DFT results

crystal, space group, theory, "phonon mean free path at 50% cumulative lattice thermal conductivity at 600 K (BTE, r2SCAN+U) [nm]", relative weight of four-phonon processes in the scattering of heat-conducting phonons at 600 K (r2SCAN+U Boltzmann transport) [%]
orthorhombic HoFeO3, "Pnma, no. 62", r2SCAN+U, 20.0, 16.4
spinel Ni2GeO4, -, r2SCAN+U, 66.8, 7.0
Cr2SiO4, Fddd, r2SCAN+U, 16.4, 20.1